{"formula": "(110) NiSnSb surface", "sg": "Pmn2_1", "case": "8.7 Å thin film", "xc": "PBEsol", "theoretical band gap [eV]": 0.00}
{"formula": "AsP", "sg": "P21/m", "case": "sheet, 1 layer", "xc": "rVV10", "formation energy [eV per atom]": 0.17}
{"formula": "InGaAlSb3", "sg": "Pm", "case": "Pb-for-Al substitution (site 2 of 2), 1 out of 4", "xc": "HSE06", "remark": "doubtful: it includes the strain energy of another functional's geometry", "substitution energy [eV]": 1.31}
{"formula": "Ti4AlN3", "sg": "P6_3/mmc", "case": "P-for-N substitution (site 2 of 2), x_P = 4.17%", "xc": "r2SCAN", "lattice constant a [Å]": 3.001, "lattice constant c [Å]": 23.48, "mean distance from the doped site to its 6 nearest neighbours [Å]": 2.243, "change in volume per atom [%]": 1.702}
{"formula": "(010) In2MnTeO8 surface", "sg": "Cmmm", "case": "10.4 Å thin film", "xc": "PBEsol", "electron affinity [eV]": 6.70}
{"formula": "Sr3PbZr4Se12", "sg": "Pm", "xc": "r2SCAN", "hole mass (harmonic mean over directions) [m_e]": 0.446}
{"formula": "Hg3Zn3SeTe5", "sg": "Pm", "xc": "AM05+U", "theoretical gap between filled and empty levels [eV]": 0.000}
{"formula": "Y9Sn3PTe5", "sg": "C2", "case": "near pair", "xc": "r2SCAN", "lattice constant a [Å]": 14.44, "lattice constant b [Å]": 13.01, "lattice constant c [Å]": 12.33, "shortest distance between the two P atoms [Å]": 4.251}
{"formula": "Ba2CuP2O8", "sg": "C2/m", "xc": "r2SCAN", "remark": "not the ground state", "volume [Å³ per atom]": 16.0}
{"formula": "RuNiSi", "case": "(001)-oriented film, around 10 Å in thickness, indices relative to the ordered structure's axes", "xc": "optB88-vdW", "theoretical band gap [eV]": 0.00}
{"formula": "(11-20) TaWMo2C4 surface", "sg": "P3m1", "case": "4.4 Å thin film", "xc": "LDA", "theoretical band gap [eV]": 0.00}
{"formula": "HfV3In2C2", "sg": "P3m1", "case": "Mo-for-vanadium substitution (site 3 of 3), 1 out of 12", "xc": "r2SCAN+SOC", "substitution energy [eV]": 0.60}
{"formula": "EuCrO4", "sg": "I41/amd", "case": "(100) surface, 10.9 Å film", "xc": "SevenNet-0 (machine-learned potential)", "surface energy [J/m²]": 0.28}
{"formula": "YAgS2", "sg": "C2", "case": "(100) surface, 16.6 Å film", "xc": "PBEsol", "electron affinity [eV]": 4.72}
{"formula": "TaB", "sg": "Cmcm", "case": "(100) surface, 9.8 Å film", "xc": "LDA", "work function [eV]": 4.49, "lab value": "TaB (Cmcm): work function = 2.89 eV"}
{"formula": "IrSn2", "sg": "Fm-3m", "xc": "optB88-vdW", "density of states within about 0.4 eV of the Fermi level [states/eV per atom]": 0.473}
{"formula": "YCuS2", "sg": "P21/c", "xc": "PBEsol", "theoretical widest gap near the Fermi level [eV]": 1.157, "theoretical gap between filled and empty levels [eV]": 1.157}
{"formula": "Li2TlAsS4", "sg": "I-42m", "case": "(100) surface, 6.6 Å film", "xc": "PET-MAD-S 1.6 (machine-learned potential)", "surface energy [J/m²]": 0.26}
{"formula": "Zr3C", "sg": "R-3m", "case": "(11-20) surface, 8.1 Å film", "xc": "r2SCAN", "mean distance to the nearest neighbour [Å]": 2.412, "distance between the film's outermost nuclei [Å]": 6.434, "shortest distance between two atoms [Å]": 2.145}
{"formula": "LuCuO2", "sg": "R-3m", "case": "Zr-for-Lu substitution, 1 out of 7", "xc": "r2SCAN+D3(BJ)-ATM", "net spin moment of the cell [μB]": 0.998, "largest spin moment on one atom [μB]": 0.322}
{"formula": "Co2Ni3Al2", "sg": "C2/m", "xc": "PBEsol", "remark": "without LO-TO splitting", "highest zone-center phonon frequency [cm⁻¹]": 363}
{"formula": "MgBePb2As4", "sg": "I-4", "xc": "mBEEF", "formation energy [eV per atom]": -0.19}
{"formula": "ordered W0.6Mo0.4S2", "sg": "Cm", "case": "freestanding sheet, 2 layers thick", "xc": "rVV10", "remark": "doubtful", "electron affinity [eV]": 4.29}
{"formula": "hexagonal Ni3In", "case": "As-for-In substitution, 1 out of 6", "xc": "HSE06", "remark": "doubtful: the average over energy may be far from the value at the Fermi level itself, and can even change the other way", "density of states within about 0.4 eV of the Fermi level [states/eV per atom]": 0.334}